First-principles data

Crystal & Space group & System & Functional & Remark & Result \\
\hline
SiMe3(OMe) adsorbed on fluorinated α-Al2O3(0001), with 15.3 bridging F per nm² & - & molecular adsorption, coverage 0.73 nm⁻² & r²SCAN+rVV10 & - & net Bader charge of the adsorbate 0.03 e; change in vacuum level on adsorption -0.21 eV \\
a-InGaZnO$_{4}$ (cooling rate 270 K/ps) & - & O atom (neighbours Zn at 1.92 Å (which has 4 O), Zn at 1.95 Å (4 O), In at 2.16 Å (5 O), In at 2.60 Å (5 O)), 1 eV broadening applied, energies calibrated with the experimental ZnO peak, for defect-free quenched realization 4 after reorganising to a lower-energy structure & r²SCAN with a full core hole & such values missed their lab check; a learned potential made the glass & X-ray absorption onset E$_{onset}$ at the O K edge (0.25 Mb criterion) 531.43 eV; O K-edge XAS centroid (528–548 eV) 538.49 eV; O K-edge XAS peak position (1st of 3 peaks) 533.5 eV; O K-edge NEXAFS peak energy (2nd peak out of 3) 537.3 eV; O K-edge XANES peak position (peak 3 of 3) 545.5 eV \\
α-cristobalite SiO$_{2}$(101) slab with a surface concentration of 4.9 F atoms per nm² & - & ligand transfer F* + SOCl2 → Cl* + SOFCl, which hands Cl to a top Si atom (originally bonded to 3 O and 1 F), A = 1.63 nm² per surface cell & transition-state theory on r²SCAN+rVV10 & this method missed its lab check on barriers & log10 of the rate of passing over the activation barrier in s⁻¹ per available site, gas reactant at 1 Torr, 150 °C -23.6; log10 of the rate of passing over the activation barrier in s⁻¹ per available site, gas reactant at 1 Torr, 250 °C -18.9; log10 of the rate of passing over the activation barrier in s⁻¹ per available site, gas reactant at 1 Torr, 350 °C -15.7; lg(k/s⁻¹) at 150 °C, reactant already adsorbed -16.0; lg(k/s⁻¹) at 250 °C, reactant already adsorbed -10.7; lg(k/s⁻¹) at 350 °C, reactant already adsorbed -7.1 \\
clean (100) surface of TiN & - & reaction Ru(tmm)(CO)3 → Ru(tmm)(CO)2* + CO* (Ru(tmm)(CO)3 = tricarbonyl(trimethylenemethane)ruthenium) at a full inhibitor layer of thiophene (bound by thiophene → C4H3S* + ½ H2; 3.9 per nm²), 1.78 nm² slab cell, gas phase at 10 Pa & transition-state theory on r²SCAN+rVV10 & not checked against measurements; from a constrained structure, not a true saddle; its electronic state is in doubt; other bonds change too; the product can fall back, so it assumes a further step that takes 1 s; the top may be a constrained point on the way into the layer; with estimated vibrations & log10 of the net turnover frequency in s⁻¹ at 150 °C, neglecting competing reactions -22.7; log10 of the net turnover frequency in s⁻¹ at 250 °C, neglecting competing reactions -21.0; log10 of the net turnover frequency in s⁻¹ at 350 °C, neglecting competing reactions -19.8 \\
adsorbed CH$_{3}$CH$_{2}$CH$_{2}$CH on Ru(10$\bar{1}$5) & - & - & rev-vdW-DF2 & - & minimum bond length from adsorbed-species carbon to surface ruthenium 2.01 angstrom; minimum bond length from adsorbed-species hydrogen to surface ruthenium 1.89 angstrom; maximum C-C bond length within the adsorbate 1.53 angstrom; d_C–H of the adsorbed species 1.20 angstrom \\
the reaction TiCp2* → Ti(Cp)* + (Cp)* on Al-terminated Al3Ti(110) & - & - & harmonic transition-state theory on optB88-vdW//rev-vdW-DF2 & the same calculation in rev-vdW-DF2 missed its lab check on barriers & log10 of the reverse reaction rate per site in s⁻¹ at unit coverages and 300 °C 6.9 \\
zinc-blende boron monoarsenide & - & H interstitial defect next to an As-on-B antisite defect, lowest-energy configuration for each charge state & DD-r²SCAN & not checked against measurements & V$_{rel}$ (q = +1, E$_{F}$ = VBM) 20.7 Å^3; relaxation volume ΔV$_{rel}$ of the +1 charge state, Fermi energy at the conduction band edge 19.6 Å^3; ∂E^f/∂ε$_{biax}$, (001) plane, tensile ε > 0, q = +1, E$_{F}$ = VBM -288 meV/%; strain sensitivity of the defect formation energy under [110] uniaxial tensile stress, signed minimum over orientations (q = +1, Fermi level at VBM) -158 meV/%; formation energy change per unit tensile strain under [110] uniaxial stress, highest value over orientations, q = +1, E$_{F}$ at the valence band maximum -125 meV/% \\
molybdenum & Im$\bar{3}$m & freestanding 2.28-nm-thick (111)-oriented thin film, 25-atomic-layer-thick film & r2SCAN & not checked against measurements & excess energy with respect to bulk at 0 K 0.277 eV atom⁻¹; excess energy per unit nominal surface area at 0 K 3.22 J m⁻² \\
splitting of a free FeOCl$_{2}$ molecule into neutral FeOCl and Cl fragments & - & - & ωB97M-V//ωB97X-D3(BJ) & not checked against measurements; the double hybrid and the other functionals disagree; a ground state's spin is unsure & bond dissociation energy at 0 K 2.19 eV \\
aqueous oxidation of the Si-Si bond of Si(OH)-Si across the dimer of a nine-atom cage cut from Si(100) and capped with H (a cluster model of silicon) by peracetic acid & - & 3 additional explicit water molecules, 1 M etchant, stepwise oxidation & ωB97M-V/SMD//B3LYP-D4 & this method missed its lab check & Gibbs free energy of the reactant complex relative to the separated reactants at 25 °C 11.4 kJ/mol; ΔG of the adduct intermediate with respect to the separate reactants at 25 °C 72.0 kJ/mol; ΔG‡ of TS2 measured from the separated reactants at 25 °C (Si–O formation with Si–Si and O–O scission) 77.6 kJ/mol; ΔG$_{PC}$ relative to isolated reactants (T = 25 °C) -496.1 kJ/mol \\
the transition state of the gas-phase ligand exchange MoO2Br2 + BCl3 → MoO2BrCl + BBrCl2 & - & singlet path, step 1 of 2 & ωB97X-D3(BJ) & - & distance between the Mo and Br atoms whose bond is broken in the reaction 2.51 angstrom; bond order (Mayer) of the Mo–Br bond broken on going from reactants to products 0.78; distance between the B and Cl atoms whose bond is broken in the reaction 1.86 angstrom; bond order (Mayer) of the B–Cl bond broken on going from reactants to products 0.95; Mo–Cl distance (bond formed in the reaction) 2.70 angstrom; molybdenum-chlorine bond order from Mayer analysis for the bond that the reaction forms 0.41 \\
amorphous phase of In-Ga-Zn-O with 2:2:1 cation stoichiometry & - & In atom (bonded to 5 O at 2.05 to 2.30 Å), no defects, quench #5 & LAK on r²SCAN geometries & such values missed their lab check, which had only other elements; a learned potential made the glass & ¹¹⁵In NMR quadrupolar coupling parameter C_Q -166 MHz \\
bromellite (beryllium monoxide) & - & substitutional P on the Be site, defects of charge +3 at 1×10²⁰ cm⁻³, no scattering by free electrons or holes, mean over crystal directions & PBEsol (partly with r²SCAN force constants) + T-matrix and Boltzmann transport & the same calculation in r2SCAN missed its lab check on dopants that give free carriers; the defect's scattering is probably a little low; from a small supercell, whose images affect the defect strongly; the force constants are rough & LTC at 300 K with a 20 nm boundary MFP 37.1 W/(m·K); LTC at 300 K with a 100 nm boundary MFP 70.3 W/(m·K); LTC at 300 K with a 1000 nm boundary MFP 111 W/(m·K) \\
amorphous In-Ga oxide (In:Ga = 3:1) & - & Ga atom (bonded to 4 O; 3.17 Å from the defect) at an O vacancy (charge +2; the missing O was bonded to 1 In and 2 Ga; nearest metals Ga at 2.0 Å, Ga at 2.1 Å, In at 2.2 Å, Ga at 3.2 Å and In at 3.2 Å) & HSE06 on r²SCAN geometries & such values missed their lab check; a learned potential made the glass & ⁷¹Ga quadrupolar coupling constant C_Q 20.0 MHz \\
loss of one H atom from adsorbed CH$_{2}$NC(CH$_{3}$)NCH to the Al/Co-terminated CoAl(110) surface, leaving CHNC(CH$_{3}$)NCH* and H* & - & - & RPBE//rev-vdW-DF2 & - & reaction barrier measured from the adsorbed reactant 0.36 eV \\
gas-phase dissociation HfMeF3 → HfMeF2 + F & - & - & PBE0-D3(BJ)//ωB97X-D3(BJ) & not checked against measurements & bond dissociation energy at 0 K 6.95 eV \\
F-loss channel forming SnCl$_{3}$⁻ in DEA to gaseous SnFCl$_{3}$ & - & - & r²SCAN-D4//ωB97X-D3(BJ) & not checked against measurements & thermochemical reaction threshold ΔE(0 K) 0.55 eV \\
diffusion of the W vacancy along the (114)[1-10] symmetric tilt grain boundary in C11b WSi2 & - & - & r2SCAN & not checked against measurements & energy barrier to migration along [1$\bar{1}$0] 3.50 eV; energy barrier to migration along [22$\bar{1}$] 3.50 eV; lowest-direction migration energy relative to bulk -2.91 eV; migration barrier in the easiest direction minus the bulk's, plus the segregation energy -4.39 eV \\
decomposition of adsorbed CHCHCCCH to adsorbed CHCHC and adsorbed CHC on Co/Si-terminated CoSi(100) & - & - & harmonic transition-state theory on r²SCAN+rVV10//rev-vdW-DF2 & the same calculation in rev-vdW-DF2 missed its lab check on barriers; the slab's lower magnetic state isn't used & log10 k$_{fwd}$ (s⁻¹) at 200 °C 0.9; log10 k$_{fwd}$ (s⁻¹) at 300 °C 3.1; log10 k$_{fwd}$ (s⁻¹) at 400 °C 4.7; log10 of the reverse reaction rate per site in s⁻¹ at unit coverages and 300 °C 8.3 \\
freestanding HfO$_{2}$ membrane with (100) faces and 7 cation layers, derived from the polar oIII polymorph (Pca2_1) & - & uncapped clean surfaces, c-axis polar & HSE06 on r²SCAN+rVV10 geometries & not checked against measurements; the k-mesh can miss a band edge & depth of the bulk conduction band minimum below the mean vacuum level of the two faces 2.66 eV \\
(001)-oriented SrNbO$_{3}$/P4mm-KNbO$_{3}$/SrNbO$_{3}$ heterostructure with SrO-terminated electrodes under short-circuit boundary conditions & - & NbO$_{2}$-terminated film of 17 cation planes, cubic perovskite SrNbO$_{3}$ electrodes coherently strained to the film, sharp interfaces, monodomain & r²SCAN+rVV10 & the same calculation in HSE06 missed its lab check; sensitive to the k-mesh; carriers spilled into the film in r2SCAN+rVV10, so barriers and fields reflect a pinned band edge, not the interface; rough, as the potential in the film isn't linear & Schottky barrier for electrons Φ$_{Bn}$ (P away from the contact) -0.48 eV; Schottky barrier for electrons Φ$_{Bn}$ (P toward the contact) -0.38 eV; hole Schottky barrier height with polarization pointing away from the interface 2.44 eV; hole Schottky barrier height with polarization pointing toward the interface 2.34 eV \\
the gas-phase dissociative electron attachment e⁻ + MnH(CO)4 → MnH(CO)3⁻ + CO & - & - & ωB97M-V//ωB97X-D3(BJ) & not checked against measurements; the double hybrid and the other functionals disagree; spin-contaminated & thermochemical reaction threshold ΔE(0 K) -0.12 eV \\
carbon & Fd$\bar{3}$m & substitutional Al impurity, charge 0, spin 1/2, about C3v symmetry, nucleus: C with 3 C at 1.49 to 1.50 Å and 1 Al at 1.84 Å, with the most spin & PBEsol on HSE06 geometries & - & carbon-13 contact hyperfine coupling 19.8 MHz; dipolar ¹³C hyperfine coupling constant T (A∥ = a$_{iso}$ + 2T) 29.5 MHz; local spin population from Voronoi analysis 0.238 electrons \\
reaction cyclo[CH(SiCl3)CHCHCHCH]* → cyclo[CH(SiCl2)CHCHCHCH]* + Cl* on Si-terminated hexagonal MoSi2(10-11) & - & - & optB88-vdW//rev-vdW-DF2 & the same calculation in rev-vdW-DF2 missed its lab check; the barrier may be too low, as DFT didn't follow the whole path & reaction barrier measured from the adsorbed reactant 1.45 eV; transition-state level on the energy profile, with the gas-phase reactant as zero 0.00 eV \\
Gd,Ce-codoped polar orthorhombic (Pca2_1) HfO$_{2}$ with Gd on 6.25% and Ce on 3.12% of the cation sites and compensating vacancies on 1.56% of the O sites & - & zero pressure, one Hf$_{29}$Gd$_{2}$CeO$_{63}$ SQS & r²SCAN+rVV10 & - & effective coordination number of gadolinium 6.8; mean bond length at Gd sites 2.308 angstrom; effective coordination number of hafnium 6.7; mean bond length at Hf sites 2.130 angstrom; effective coordination number of cerium 6.5; mean bond length at Ce sites 2.270 angstrom \\
gas-phase reaction Pb(NH2)4 → Pb(NH2)3 + NH2 & - & - & PBE0-D3(BJ) & - & initial-state Pb-N bond length for the ligand that is lost 2.130 angstrom; total Wiberg-Mayer bond order to the leaving ligand 0.80; k$_{rel}$ (relaxed force constant) of the bond undergoing dissociation 210 N/m; Q$_{Bader}$(L), L = leaving ligand, reactant geometry -0.43 e; non-ZPE-corrected dissociation energy to fragments in their unrelaxed geometries 236 kJ/mol \\
scandium trialuminide & Pm$\bar{3}$m & Mn diffusion via vacancies, replacing aluminum, with an aluminum-site vacancy as its partner & optB86b-vdW on r²SCAN geometries & the same calculation in r2SCAN missed its lab check & activation energy of diffusion at a fixed vacancy concentration 1.33 eV \\
Ruddlesden–Popper (RP) compound Sr$_{2}$HfO$_{4}$ & - & epitaxial (001) film, +2% in-plane biaxial strain, P42/ncm symmetry & r²SCAN+rVV10 & not checked against measurements & average distance from Sr to its bonded neighbors 2.618 angstrom; minimum bond length around Sr 2.394 angstrom; Sr effective coordination number 6.4; largest deviation of Sr from its ideal lattice site 0.16 angstrom; average distance from Hf to its bonded neighbors 2.093 angstrom; minimum bond length around Hf 2.071 angstrom \\
acid hydrolysis of the Hf–O bond in the HfO$_{2}$ cluster model Hf(OH)$_{3}$-OHf(OH)$_{3}$ by aqueous H$_{3}$O⁺ & - & with 3 extra water molecules treated explicitly, 1 mol L⁻¹ etchant, via hydrolysis & B3LYP-D4/C-PCM & this method missed its lab check; the metal has fewer neighbors than in many solids, so may react far more easily than its film; the metal may hold too few waters; ωB97M-V's barriers on metals are below measured ones; forms with a further bridge, which can be much lower, were left out & Gibbs free energy rise ΔG (25 °C, between the two barrier-defining points of ωB97M-V) 55.7 kJ/mol \\
clean Cu(111) surface & - & O atom (bonded to Mo) of intact adsorbed MoO2Cl2, surface concentration Γ = 1.14 nm⁻² & RPBE ΔSCF on r²SCAN+rVV10 geometries & its lab check passed, but had no case like this; partly dissociated, with a bond stretched by over 18%; at best metastable, as a reacted form is lower & O 1s core-level binding energy (CLBE, Fermi-level reference, aligned to one measured peak) 529.86 eV \\
zinc-blende GaP & F-43m & As on Ga's site, charge +2, no free-carrier scattering, 1e20 defects/cm³ & r²SCAN + T-matrix and Boltzmann transport & this method missed its lab check on dopants that give free carriers; the defect's scattering is probably a little low & lattice thermal conductivity suppression (1 − κ$_{L}$/κ$_{L}$,0) at 300 K 22 %; extra thermal resistivity at T = 300 K 2.8 m K/kW \\
TiO$_{2}$(101) (anatase, clean surface) & - & ordered monolayer of the sulfonic acid C18H38O3S (R-SO3H → RSO3* + H*, R = octadecyl, H* on a surface anion), surface density 2.58 molecules per nm², 1 in each cell & rev-vdW-DF2 & this kind of calculation missed its lab check & monolayer height, measured from the uncoated surface's highest atom to the molecules' highest atom with H omitted 12.7 angstrom \\